First-principles data

crystal	symmetry	theory	result
Ti2Cr	Cmcm	r2SCAN meta-GGA	field gradient Vzz (Cr) 0.74 ×10²¹ V/m²; field gradient's asymmetry (Cr) 0.42; quadrupole coupling size (Cr) 2.69 MHz; highest NQR line (Cr) 1.38 MHz
NaSbBr2Cl4	P42/m	r2SCAN+rVV10	field gradient Vzz (Cl) 23.9 ×10²¹ V/m²; field gradient's asymmetry (Cl) 0.12; quadrupole coupling size (Cl) 47.1 MHz; highest NQR line (Cl) 23.6 MHz
LaCoRuP2	I-4m2	r2SCAN meta-GGA	field gradient Vzz (P) 0.88 ×10²¹ V/m²; field gradient's asymmetry (P) 0.29
YVSn	P4/nmm	r2SCAN meta-GGA	field gradient Vzz (Sn) 2.60 ×10²¹ V/m²; field gradient's asymmetry (Sn) 0.00